{"compound": "Cl at the Σ9 (111)/(-1-15)[1-10] asymmetric tilt grain boundary in fcc Cu", "system": "on Cu sites, solute coverage 3.01 atoms/nm²", "method": "PBEsol + Landauer transport", "remark": "the same calculation in r2SCAN missed its lab check on pure metals' clean boundaries; a lower structure may exist; the solute changed the boundary's structure; may not be converged", "solute-induced increase in specific grain boundary resistance [fΩ m²]": 0.307, "areal resistance [fΩ m²]": 0.451, "R̄ (incident from (111) grain) [%]": 33.0, "R̄ (incident from (1̄1̄5) grain) [%]": 34.2, "G/A (Landauer) [×10¹⁵ S/m²]": 0.7454}
{"compound": "Mo bicrystal (bcc) with C interstitial at its asymmetric Σ27 (1 4̄ 1)/(1̄1 4̄ 5) boundary, 35.4°", "system": "ML-potential energy ranking 50 of 67 (1 = lowest energy), solute loading 0.79 atoms per nm²", "method": "LAK + Landauer transport", "remark": "the same calculation in r2SCAN missed its lab check on pure metals' clean boundaries", "solute-induced increase in specific grain boundary resistance [fΩ m²]": 0.072, "areal resistance [fΩ m²]": 1.07, "R̄ (incident from (1 4̄ 1) grain) [%]": 56.1, "R̄ (incident from (1̄1 4̄ 5) grain) [%]": 55.2, "G/A (Landauer) [×10¹⁵ S/m²]": 0.5212}